Task: estimate the r²SCAN+rVV10 result for HfCl4 adsorbed on a full inhibitor layer of aniline (bound by aniline + OH* → C6H6N* + H2O; 4.6 per nm²) on hydroxylated monoclinic HfO₂(-111) slab with a terminal OH density of 2.3 nm⁻² and a bridging OH density of 2.3 nm⁻² (slab cell with a surface area of 1.31 nm²) (remark: not checked against measurements).
Answer: E_ads of the molecule (negative = bound) -0.37 eV

Task: estimate the optB88-vdW//r²SCAN+rVV10 result for Mo(CO)6 adsorbed on a full inhibitor layer of octylphosphonic acid (bound by OctPO3H2 → PC8H18O3* + ½ H2; 5.0 per nm²) on pristine (100) surface of TiN (slab cell with a surface area of 1.78 nm²) (remark: not checked against measurements).
Answer: E_ads of the molecule (negative = bound) -0.57 eV